optB88-vdW//r2SCAN+rVV10 run on clean Ru(0001) surface, reaction Ta(NMe2)5 → Ta(NMe2)4* + NMe2* (Ta(NMe2)5 = pentakis(dimethylamido)tantalum) at a full inhibitor layer of acetic acid (bound by AcOH → C2H3O2* + ½ H2; 7.6 per nm²), 1.57 nm² of surface per supercell (remark: not checked against measurements; a surface atom is drawn up, over an unknown barrier; its electronic state is in doubt; the top may be a constrained point on the way into the layer) finished: transition-state energy (relative to the separated reactants) = 4.88 eV, shift of the transition-state energy by the inhibitor (inhibited less uninhibited surface, each at its best site) = 6.43 eV
optB88-vdW//r2SCAN+rVV10 run on Si0.5Ge0.5(100)-(2×1), with one Cl on each dimer atom, reaction Si2H6 → SiH2(SiH3)* + H* (opening one of the surface's Si-Ge bonds), 1.22 nm² cell (remark: r2SCAN+rVV10 missed its lab check on barriers; a lower path may exist; one random arrangement of the alloy) finished: transition-state energy (relative to the separated reactants) = 1.42 eV
r2SCAN+rVV10 run on methylated amorphous SiO2 with 2.8 Si-CH3/nm² and 1.4 OH/nm² (model of SiOCH), reaction Ru(tmm)(CO)3 → Ru(tmm)(CO)2* + CO (Ru(tmm)(CO)3 = tricarbonyl(trimethylenemethane)ruthenium) at a full inhibitor layer of benzoic acid (bound by PhCOOH + OH* → C7H5O2* + H2O; 0.7 per nm²), 1.45 nm² of surface per supercell (remark: not checked against measurements; one patch of a glass that a learned potential made; the slab may have a lower form) finished: transition-state energy (relative to the separated reactants) = 1.11 eV, activation barrier (from the adsorbed state) = 1.71 eV, shift of the transition-state energy by the inhibitor (inhibited less uninhibited surface, each at its best site) = -0.09 eV, reaction energy (from the separated reactants to the adsorbed products) = 0.76 eV, reaction energy (from the separated reactants to the separated products) = 1.08 eV
rev-vdW-DF2//r2SCAN+rVV10 run on clean Cu(111) surface, reaction Ru(dmbd)(CO)3 → Ru(dmbd)(CO)2* + CO* (Ru(dmbd)(CO)3 = tricarbonyl(2,3-dimethylbutadiene)ruthenium) at a full inhibitor layer of butylphosphonic acid (bound by BuPO3H2 → PC4H10O3* + ½ H2; 5.4 per nm²), 1.48 nm² of surface per supercell (remark: not checked against measurements; a surface atom is drawn up, over an unknown barrier; from a constrained structure, not a true saddle; the inhibitors move aside, over an unknown barrier) finished: transition-state energy (relative to the separated reactants) = 3.52 eV, activation barrier (from the adsorbed state) = 3.90 eV
rev-vdW-DF2//r2SCAN+rVV10 run on a-Si3N4 with 4.3 NH2/nm² and 4.3 NH/nm², reaction Ru(tmm)(CO)3 → Ru(tmm)(CO)2* + CO (Ru(tmm)(CO)3 = tricarbonyl(trimethylenemethane)ruthenium) at a full inhibitor layer of benzoic acid (bound by PhCOOH + NH2* → C7H5O2* + NH3; 4.3 per nm²), 1.16 nm² of surface per supercell (remark: not checked against measurements; from a constrained structure, not a true saddle; its edge-sharing tetrahedra may be unusually reactive; one patch of a glass that a learned potential made; the slab has a lower form) finished: transition-state energy (relative to the separated reactants) = 4.83 eV, activation barrier (from the adsorbed state) = 5.28 eV, shift of the transition-state energy by the inhibitor (inhibited less uninhibited surface, each at its best site) = 3.85 eV
optB88-vdW//r2SCAN+rVV10 run on clean W(110) surface, reaction [C4H12NSi]* + Hf(NMe2)4 → NMe2* + [C4H12NSi]Hf(NMe2)3* (Hf(NMe2)4 = tetrakis(dimethylamido)hafnium) at a full inhibitor layer of bis(dimethylamino)dimethylsilane (bound by SiMe2(NMe2)2 → SiC4H12N* + C2H6N*; 1.3 per nm²), 1.48 nm² of surface per supercell (remark: not checked against measurements; from a constrained structure, not a true saddle) finished: transition-state energy (relative to the separated reactants) = 2.29 eV, activation barrier (from the adsorbed state) = 3.22 eV
optB88-vdW//r2SCAN+rVV10 run on hydroxylated m-ZrO2(-111) with 4.5 × 10¹⁴ bridging OH/cm², reaction O-H* + Ru(tmm)(CO)3 → O-Ru(CO)3(tmm·H)* (Ru(tmm)(CO)3 = tricarbonyl(trimethylenemethane)ruthenium) at a full inhibitor layer of butylphosphonic acid (bound by BuPO3H2 + OH* → PC4H10O3* + H2O; 4.5 per nm²), 1.33 nm² of surface per supercell (remark: not checked against measurements; a structure isn't fully relaxed; from a constrained structure, not a true saddle; other bonds change too; the reference layer relaxed to a lower form) finished: transition-state energy (relative to the separated reactants) = 6.58 eV, activation barrier (from the adsorbed state) = 7.37 eV, shift of the transition-state energy by the inhibitor (inhibited less uninhibited surface, each at its best site) = 6.45 eV
optB88-vdW//r2SCAN+rVV10 run on clean Mo(110) surface, reaction [C2H5S]* + Mo(CO)6 → [C2H5S]Mo(CO)5* + CO at a full inhibitor layer of ethanethiol (bound by EtSH → C2H5S* + ½ H2; 5.9 per nm²), less one molecule per cell,, 1.54 nm² of surface per supercell (remark: not checked against measurements; from a constrained structure, not a true saddle) finished: transition-state energy (relative to the separated reactants) = 0.85 eV, activation barrier (from the adsorbed state) = 1.12 eV